Simulation summary

Q: What does optB86b-vdW on r²SCAN geometries give for solute Sn atoms in MoC (molybdenum monocarbide) (space group P6̄m2) (chemical-potential range limited by precipitation of the pure elements or by vacancies forming spontaneously, without other compounds as competing phases) (remark: the same calculation in r2SCAN missed its lab check; this route is in doubt)?
A: The equilibrium activation energy of diffusion by Mo vacancies, from its most stable site (Mo-rich) is 8.78 eV, the equilibrium activation energy of diffusion by C vacancies, from its most stable site (Mo-rich) is 6.49 eV, the equilibrium activation energy of diffusion by Mo vacancies, from its most stable site (C-rich) is 8.33 eV and the equilibrium activation energy of diffusion by C vacancies, from its most stable site (C-rich) is 7.84 eV.

Q: What does optB86b-vdW on r²SCAN geometries give for solute Al atoms in Mo₃Si (trimolybdenum silicide) (space group Pm3̄n) (chemical-potential range limited by precipitation of the pure elements or by vacancies forming spontaneously, without other compounds as competing phases) (remark: the same calculation in r2SCAN missed its lab check; this route is in doubt)?
A: The equilibrium activation energy of diffusion by Mo vacancies, from its most stable site (Mo-rich) is 6.05 eV and the equilibrium activation energy of diffusion by Mo vacancies, from its most stable site (Si-rich) is 4.02 eV.

Q: What does optB86b-vdW on r²SCAN geometries give for dissolved In in MoN (space group Pnma) (rich limits set by the pure elements or spontaneous vacancies, ignoring other compounds) (remark: the same calculation in r2SCAN missed its lab check; the perfect host can distort, which makes this less sure; this route is in doubt)?
A: The equilibrium activation energy of diffusion by Mo vacancies, from its most stable site (Mo-rich) is 3.57 eV and the equilibrium activation energy of diffusion by Mo vacancies, from its most stable site (N-rich) is 2.50 eV.

Task: estimate the optB86b-vdW on r²SCAN geometries result for dissolved Ta in Mo2C (space group Pbcn) (rich limits set by the pure elements or spontaneous vacancies, ignoring other compounds) (remark: the same calculation in r2SCAN missed its lab check).
Answer: equilibrium activation energy of diffusion by Mo vacancies, from its most stable site (Mo-rich) 5.36 eV and equilibrium activation energy of diffusion by Mo vacancies, from its most stable site (C-rich) 5.08 eV

Task: estimate the PBEsol on r²SCAN geometries result for solute Pt atoms in MoP (molybdenum phosphide) (space group P6̄m2) (chemical-potential range limited by precipitation of the pure elements or by vacancies forming spontaneously, without other compounds as competing phases) (remark: the same calculation in r2SCAN missed its lab check; this route is in doubt).
Answer: equilibrium activation energy of diffusion by Mo vacancies, from its most stable site (Mo-rich) 6.55 eV and equilibrium activation energy of diffusion by Mo vacancies, from its most stable site (P-rich) 4.55 eV

Task: estimate the PBEsol on r²SCAN geometries result for solute Bi atoms in Mo₃Al (space group Pm3̄n) (chemical-potential range limited by precipitation of the pure elements or by vacancies forming spontaneously, without other compounds as competing phases) (remark: the same calculation in r2SCAN missed its lab check; this route is in doubt).
Answer: equilibrium activation energy of diffusion by Mo vacancies, from its most stable site (Mo-rich) 7.60 eV and equilibrium activation energy of diffusion by Mo vacancies, from its most stable site (Al-rich) 6.01 eV

Q: What does r2SCAN give for dissolved Rh in MoSi2 (space group I4/mmm) (rich limits set by the pure elements or spontaneous vacancies, ignoring other compounds) (remark: this method missed its lab check; may not be converged with the cell's size; this route is in doubt)?
A: The equilibrium activation energy of diffusion by Mo vacancies, from its most stable site (Mo-rich) is 9.89 eV, the equilibrium activation energy of diffusion by Si vacancies, from its most stable site (Mo-rich) is 2.91 eV, the equilibrium activation energy of diffusion by Mo vacancies, from its most stable site (Si-rich) is 8.47 eV and the equilibrium activation energy of diffusion by Si vacancies, from its most stable site (Si-rich) is 5.73 eV.